DFT results

ordered In₀.₂₅Al₀.₇₅P₀.₂₅As₀.₇₅ (space group Pmm2, No. 25), Mg substitutional on In, sublattice concentration 1/4 by DD-RSH-CAM (remark: doubtful: the moment doesn't fit the electron count, so bands are partly filled on this k-mesh) => calculated widest gap in the density of states around E_F 1.471 eV, calculated energy separation between the highest filled and lowest empty states 0.000 eV, net magnetic moment of the simulation cell (spin only) 0.750 Bohr magnetons, largest on-site spin moment 0.120 Bohr magnetons
trirutile-type Ta₂NiO₆, Au substitutional on Ta, sublattice concentration 1/8 by B3LYP => calculated widest gap in the density of states around E_F 2.631 eV, calculated energy separation between the highest filled and lowest empty states 2.631 eV, net magnetic moment of the simulation cell (spin only) 8 Bohr magnetons, largest on-site spin moment 1.725 Bohr magnetons
sapphire (Al₂O₃) by LDA => calculated widest gap in the density of states around E_F 6.217 eV, calculated energy separation between the highest filled and lowest empty states 6.217 eV; vs observed: band gap 8.8 eV (α (sapphire))
Fr2AgInCl6 (space group Fm-3m), neutral Fr vacancy, 40-atom cell by HSE06 => calculated widest gap in the density of states around E_F 2.254 eV, calculated energy separation between the highest filled and lowest empty states 0.000 eV, largest on-site spin moment 0.087 Bohr magnetons
CuMgP (space group F4̄3m, No. 216), neutral Cu-on-Mg antisite, 24-site supercell by PBEsol => calculated widest gap in the density of states around E_F 0.373 eV, calculated energy separation between the highest filled and lowest empty states 0.000 eV
KCuH2 (space group I-42d), neutral Cu vacancy, 32-atom cell by HSE06 => calculated widest gap in the density of states around E_F 3.032 eV, calculated energy separation between the highest filled and lowest empty states 0.000 eV
ordered YIn₀.₅Al₀.₅N₂ (space group Pm, No. 6), neutral vacant In site, 32-site supercell by HSE06 (remark: doubtful) => calculated widest gap in the density of states around E_F 0.958 eV
Ni₂BaAs₂O₈ (space group R3̄, No. 148), P substitutional on As, sublattice concentration 1/8 by GW (G0W0@r2SCAN) => calculated widest gap in the density of states around E_F 4.651 eV, calculated energy separation between the highest filled and lowest empty states 4.651 eV
Ca₃Li₄Si₂N₆ (space group C2/m, No. 12) by PBEsol => calculated widest gap in the density of states around E_F 2.261 eV, calculated energy separation between the highest filled and lowest empty states 2.261 eV
BiAu₅S₄ (space group P1̄, No. 2), As substitutional on S (2-fold site), sublattice concentration 1/12 by r²SCAN => calculated widest gap in the density of states around E_F 0.255 eV, calculated energy separation between the highest filled and lowest empty states 0.000 eV
ordered SnGe₀.₅Si₁.₅N₄ (space group Cm, No. 8), S substitutional on N (site 1 of 6), sublattice concentration 1/16 by PBEsol+D3(BJ) => calculated widest gap in the density of states around E_F 0.394 eV, calculated energy separation between the highest filled and lowest empty states 0.000 eV
Rb3PdF5 (space group P4/mbm), Br substituting for F (next to 4 Rb), 1 in 20 by mTASK (remark: doubtful) => calculated widest gap in the density of states around E_F 4.290 eV